First-principles data

Compound, Space group, Method, Result
orthorhombic Ag3TeI, "Pmmn, no. 59", HSE06 hybrid DFT, "computed smallest direct band-gap energy E_g,dir 0.86 eV"
orthorhombic LiLa2HO3, "Immm, no. 71", G0W0 from r2SCAN (with r2SCAN's spin-orbit coupling added), computed lowest direct energy gap at the G0W0 level including spin–orbit interaction 4.64 eV; computed offset of the smallest direct gap above the band gap in G0W0 with SOC 0.77 eV
orthorhombic Ca2InN, "Cmcm, no. 63", r2SCAN meta-GGA, √⟨v_F²⟩ 4.70 10⁵ m/s; maximum-to-minimum plasma frequency ratio 7.33
tetragonal KHBr2, "I4/mcm, no. 140", r2SCAN+rVV10, net spin moment 0.00 μB per atom
orthorhombic La3Si4, "Immm, no. 71", GGA-PBEsol, density 5.43 g cm⁻³; density of states at the Fermi level 0.79 per eV per atom
orthorhombic Ca2AcHF6, "Imm2, no. 44", r2SCAN meta-GGA, dω/dP of the highest-frequency Γ-point mode 12.91 cm⁻¹ per GPa; −∂ln ω/∂ln V of the highest-frequency phonon at Γ 1.18; ∂ω/∂P (highest-energy Raman-active phonon) 12.91 cm⁻¹ per GPa; minimum Grüneisen parameter of zone-center modes above 50 cm⁻¹ 1.08; bulk modulus under hydrostatic pressure 94 GPa; highest Γ-point phonon frequency without LO–TO splitting 1033 cm⁻¹
tetragonal Ba4PtHg3, "P4/mmm, no. 123", "r2SCAN+rVV10, for the best-conducting or the mean polarisation", ħω_p of the lowest plasmon (most conductive polarisation or polarisation average) 7.08 eV
orthorhombic BaAg2Te2, "Pnma, no. 62", r2SCAN+rVV10, "conduction-band density of states effective mass 0.67 m_0; m*_e along the lightest axis 0.21 m_0; effective electron mass m_n* in the direction of largest mass 1.34 m_0; energy of the next band above the CBM at the same k-point, relative to the CBM 0.33 eV; density of states effective mass of holes m_dh 0.73 m_0; smallest principal effective mass of holes 0.22 m_0"